Calculated properties

compound	symmetry	system	theory	remark	result	experiment
HgS	-	(110) film, about 10 Å thick	HSE06@PBE	-	theoretical band gap 1.29 eV	-
niobium disilicide (NbSi2)	-	(0001)-oriented film, about 9 Å thick, with Ti for the outermost Nb	LDA	-	density of states within about 0.2 eV of the Fermi energy 0.768 states/eV per atom	-
Cd2GeSiO6	R3	-	PBE	-	conduction-band effective mass 0.22 m_0	-
BeZnSTe (010)	Cm	9.7 Å film	HSE06@PBE	-	EA 3.31 eV	-
PtS2	-	neutral S-on-Pt antisite in a sheet, under +2% of biaxial strain in its plane, 36-atom cell	PBEsol	-	theoretical widest DOS gap near the Fermi level EF 0.794 eV; theoretical E_gap (HOMO-LUMO) 0.794 eV	-
Cd2HgSeTe2	P3m1	-	LDA	-	K0 48 GPa	-
In2GaSe2S	Cm	two-dimensional crystal, 1 layer	PBE+D3(BJ)	doubtful	EA 4.21 eV	-
AlCu	P-6m2	-	PBE	-	unit-cell parameter a 2.794 Å; cell length c 4.053 Å; density ρ 5.485 g/cm^3; mean distance to the closest neighbouring atom 2.590 Å; shortest interatomic contact 2.590 Å	AlCu (η, C2/m): density 5.31 g/cm³